DFT results

compound, space group, functional, modulus of rigidity (G) [GPa], elastic modulus (E) [GPa]
Nb6CeLa4CaO24, P-1, r²SCAN, 30, 81
ScW3B4, Amm2, r²SCAN, 214, 517
Au2TaTi2N2, P63/mmc, r²SCAN, 73, 195
Be4AsPI2, I-42m, r2SCAN+rVV10, 40, 97